First-principles data

Zr2MoFe3 (space group #166), substitutional Ti impurity at the Zr site (TiZr), 1 out of 12 by MACE-MPA-0 (machine-learned potential) => substitution energy 0.12 eV
Bi3Se4 (space group #166), substitutional P impurity at the Se site (PSe) (6-fold site), 1 out of 16 by r2SCAN+D3(BJ) => substitution energy 0.46 eV
La2PtPd5 (space group #55), substitutional Zn impurity at the Pt site (ZnPt), 1 out of 4 by MACE-MPA-0 (machine-learned potential) => substitution energy 0.83 eV
InGa5AlAs7 (space group #8), substitutional Se impurity at the As site (SeAs) (site 7 of 7), 1 out of 21 by DFT (LDA) (remark: doubtful: it includes the strain energy of another functional's geometry) => substitution energy 0.37 eV
CsCOF3 (space group P21/c), N substituting for O, 1 in 4 by SevenNet-0 (machine-learned potential) => substitution energy 4.64 eV
PtPd3Ga4 (space group #146), substitutional Co impurity at the Pd site (CoPd), 1 out of 12 by DFT-HSE06 => substitution energy 2.25 eV
alpha-Ga2O3 (space group R-3c), Zn substituting for Ga, 1 in 16 by DFT-PBEsol => substitution energy 3.05 eV
Al3BP3As (space group #25), substitutional Sn impurity at the P site (SnP) (next to 2 Al and 2 B), 1 out of 12 by DFT-PBEsol => substitution energy 1.79 eV
ordered In0.5Al0.5As (space group #156), substitutional Mg impurity at the Al site (MgAl), 1 out of 9 by DFT-r2SCAN => substitution energy 0.38 eV
Ca4RhAg3 (space group #166), substitutional Pd impurity at the Rh site (PdRh), 1 out of 4 by DFT-PBEsol => substitution energy -0.69 eV
Li2MgGeTe4 (space group #82), substitutional Br impurity at the Te site (BrTe), 1 out of 16 by DFT-HSE06 => substitution energy -0.53 eV
Sn5Ge8Si (space group #8), substitutional Bi impurity at the Sn site (BiSn) (site 2 of 5), 1 out of 15 by vdW-DF3-opt2 (remark: doubtful) => substitution energy 0.85 eV
Hf4Mn (space group #87), substitutional Ti impurity at the Hf site (TiHf), 1 out of 20 by DFT-HSE06 => substitution energy 0.07 eV
Mo2V2S7Se (space group #1), substitutional P impurity at the S site (P_S) (site 1 of 7), 1 out of 14 by rVV10 => substitution energy 1.69 eV
In2Ga6As5Sb3 (space group #156), substitutional Ge impurity at the Sb site (GeSb) (next to 1 Ga and 3 In), 1 out of 9 by DFT-r2SCAN => substitution energy 0.13 eV
Pt5In (space group #189), substitutional Zn impurity at the Pt site (ZnPt) (next to 2 In and 10 Pt), 1 out of 30 by DFT-HSE06 (remark: doubtful: it includes the strain energy of another functional's geometry) => substitution energy -1.21 eV
Nb3Al5 (space group #123), substitutional Ga impurity at the Al site (GaAl) (next to 6 Al and 6 Nb), 1 out of 20 by r2SCAN+SOC => substitution energy 0.15 eV
La2Pd4As3P (space group #115), substitutional Ag impurity at the Pd site (AgPd) (site 1 of 3), 1 out of 16 by rev-vdW-DF2 (remark: doubtful: it includes the strain energy of another functional's geometry) => substitution energy 0.94 eV
ZrMnGe2 (space group #129), substitutional Mo impurity at the Mn site (MoMn), 1 out of 8 by DFT (LDA) (remark: doubtful: it includes the strain energy of another functional's geometry) => substitution energy 1.25 eV
HfTi2NbN4 (space group #99), substitutional Sn impurity at the Ti site (SnTi) (site 1 of 2), 1 out of 8 by PET-OMat-S (machine-learned potential) => substitution energy 6.40 eV
Sr2CuO2Cl (space group #166), substitutional N impurity at the O site (NO), 1 out of 8 by r2SCAN+D4 => substitution energy 4.86 eV
TiNbCo6 (space group #225), substitutional Hf impurity at the Ti site (HfTi), 1 out of 4 by DFT-PBEsol => substitution energy 0.25 eV
Ti4Co7Ge6 (space group #229), substitutional In impurity at the Ge site (InGe), 1 out of 12 by DFT-r2SCAN => substitution energy 1.41 eV
ordered Mg0.5Zn1.5Y (space group #164), substitutional Sr impurity at the Y site (SrY) (site 3 of 3), 1 out of 12 by DFT-PBEsol => substitution energy 0.87 eV
Mg5Pd (space group #157), substitutional Pt impurity at the Pd site (PtPd), 1 out of 12 by r2SCAN+rVV10 (remark: doubtful: it includes the strain energy of another functional's geometry) => substitution energy -0.56 eV
Sc2Pt4AlSi3 (space group #115), substitutional Ge impurity at the Si site (GeSi) (8-fold site), 1 out of 12 by DFT-r2SCAN => substitution energy 0.50 eV
ordered In0.75Ga0.25As (space group #25), substitutional Pb impurity at the In site (PbIn) (site 2 of 2), 1 out of 12 by r2SCAN+rVV10+SOC (remark: doubtful: it includes the strain energy of another functional's geometry) => substitution energy 1.51 eV
Hf2PdSi2 (space group #12), substitutional As impurity at the Si site (AsSi) (next to 5 Hf, 3 Pd and 1 Si), 1 out of 12 by BEEF-vdW (remark: doubtful: it includes the strain energy of another functional's geometry) => substitution energy 0.67 eV
NbPdSi (space group Pnma), Co substituting for Pd, 1 in 8 by r2SCAN+rVV10 => substitution energy 0.29 eV
Pb6SSe2Te3 (space group #1), substitutional As impurity at the Te site (AsTe) (site 2 of 3), 1 out of 6 by DFT-PBEsol (remark: doubtful) => substitution energy 1.03 eV
Mo2CrMn3 (space group #166), substitutional vanadium impurity at the Cr site, 1 out of 4 by DFT-r2SCAN => substitution energy -0.50 eV
Sc3ZnN2 (space group #194), substitutional Al impurity at the Zn site (AlZn), 1 out of 8 by DFT-r2SCAN => substitution energy -0.45 eV